Simulation summary

According to DFT-PBEsol, Eu2MnH6 (P-3m1) has a calculated density of 7.090 g cm⁻³, an average distance from each atom to its closest neighbor of 1.851 angstrom, a lattice constant a of 4.900 angstrom, a length of lattice vector c of 4.111 angstrom and a Mn-site bond length averaged over the 6 nearest neighbours of 1.679 angstrom. At the DFT (r2SCAN) level, TiFe2Ga (Fm-3m) (biaxial ε_∥ = +0.75%, (001) plane) (remark: doubtful) shows a calculated density of 7.142 g cm⁻³, an average distance from each atom to its closest neighbor of 2.590 angstrom, a smallest first-neighbour distance of titanium of 2.590 angstrom, a maximum first-shell Ti–neighbour separation r_max of 2.590 angstrom and a perpendicular strain ε_⊥ along the (001) normal of 5.345 %. According to DFT-PBEsol, CoPt3 (P4/nmm) has a calculated density of 19.12 g cm⁻³, an average distance from each atom to its closest neighbor of 2.619 angstrom, a lattice constant a of 2.714 angstrom, a length of lattice vector c of 15.18 angstrom and a Pt-site bond length averaged over the 12 nearest neighbours of 2.746 angstrom. According to DFT-PBEsol, NaLiZnTe2 (I-4m2) has a calculated density of 4.512 g cm⁻³, an average distance from each atom to its closest neighbor of 2.870 angstrom, a lattice constant a of 4.246 angstrom, a length of lattice vector c of 14.31 angstrom and a Na-site bond length averaged over the 8 nearest neighbours of 3.561 angstrom. According to r²SCAN+rVV10, PdCrS4 (P2/m) has a calculated density of 4.552 g cm⁻³, an average distance from each atom to its closest neighbor of 2.366 angstrom, a lattice constant a of 4.999 angstrom, a unit-cell parameter b of 3.497 angstrom, a length of lattice vector c of 5.982 angstrom and a cell angle beta (conventional cell) of 90.24 degrees. According to DFT (r2SCAN), Cd2Mg8Se3STe6 (Pm) has a calculated density of 3.961 g cm⁻³, an average distance from each atom to its closest neighbor of 2.655 angstrom, a lattice constant a of 7.645 angstrom, a unit-cell parameter b of 4.415 angstrom, a length of lattice vector c of 18.24 angstrom and a cell angle beta (conventional cell) of 98.01 degrees. According to DFT (r2SCAN), Ir3GaB (R-3m) has a calculated density of 15.91 g cm⁻³, an average distance from each atom to its closest neighbor of 2.235 angstrom, a lattice constant a of 5.487 angstrom, a length of lattice vector c of 15.79 angstrom and a Ga-site bond length averaged over the 10 nearest neighbours of 2.796 angstrom. According to DFT (r2SCAN), Ba2Mg6GaSi2 (Cm) has a calculated density of 3.127 g cm⁻³, an average distance from each atom to its closest neighbor of 2.873 angstrom, a lattice constant a of 16.95 angstrom, a unit-cell parameter b of 9.287 angstrom, a length of lattice vector c of 8.493 angstrom and a cell angle beta (conventional cell) of 119.8 degrees. At the DFT-PBEsol level, dysprosium oxide (Dy2O3) (P-3m1) shows a calculated density of 9.363 g cm⁻³, an average distance from each atom to its closest neighbor of 2.262 angstrom, a lattice constant a of 3.647 angstrom, a length of lattice vector c of 5.742 angstrom and a Dy-site bond length averaged over the 7 nearest neighbours of 2.356 angstrom. As measured, Dy2O3 (Ia-3) has a density of 8.1 g/cm³ (X-ray density). According to DFT (r2SCAN), Ti2TaNbCu2Al10 (I4/mmm) has a calculated density of 5.144 g cm⁻³, an average distance from each atom to its closest neighbor of 2.662 angstrom, a lattice constant a of 5.369 angstrom, a length of lattice vector c of 17.17 angstrom and a Cu-site bond length averaged over the 12 nearest neighbours of 2.791 angstrom. According to DFT-PBEsol, GdY3Al4O12 (Pm) has a calculated density of 5.905 g cm⁻³, an average distance from each atom to its closest neighbor of 1.972 angstrom, a lattice constant a of 5.179 angstrom, a unit-cell parameter b of 7.381 angstrom, a length of lattice vector c of 5.326 angstrom and a cell angle beta (conventional cell) of 90.08 degrees. According to DFT (r2SCAN), Co6RhNi (Pmm2) has a calculated density of 9.598 g cm⁻³, an average distance from each atom to its closest neighbor of 2.461 angstrom, a lattice constant a of 2.527 angstrom, a unit-cell parameter b of 8.131 angstrom, a length of lattice vector c of 4.338 angstrom and a Rh-site bond length averaged over the 12 nearest neighbours of 2.534 angstrom. At the DFT (r2SCAN) level, In5AlAs4Sb2 (P3m1) shows a calculated density of 5.335 g cm⁻³, an average distance from each atom to its closest neighbor of 2.640 angstrom, a lattice constant a of 4.373 angstrom, a length of lattice vector c of 21.51 angstrom and an Al-site bond length averaged over the 4 nearest neighbours of 2.573 angstrom. According to DFT (r2SCAN), Zr6CoSe2 (P-62m) has a calculated density of 7.292 g cm⁻³, an average distance from each atom to its closest neighbor of 2.737 angstrom, a lattice constant a of 7.493 angstrom, a length of lattice vector c of 3.579 angstrom and a Co-site bond length averaged over the 6 nearest neighbours of 2.561 angstrom. According to DFT-PBEsol, TiB4 (Immm) has a calculated density of 3.589 g cm⁻³, an average distance from each atom to its closest neighbor of 1.876 angstrom, a lattice constant a of 2.981 angstrom, a unit-cell parameter b of 5.010 angstrom, a length of lattice vector c of 5.645 angstrom and a Ti-site bond length averaged over the 12 nearest neighbours of 2.271 angstrom. At the DFT (r2SCAN) level, Mn6Fe3Co2Ni (Cm) (Cm-type order, 33% pairs of dissimilar atoms) shows a calculated density of 9.190 g cm⁻³, an average distance from each atom to its closest neighbor of 2.381 angstrom, a lattice constant a of 8.904 angstrom, a unit-cell parameter b of 7.302 angstrom, a length of lattice vector c of 8.534 angstrom and a cell angle beta (conventional cell) of 118.6 degrees.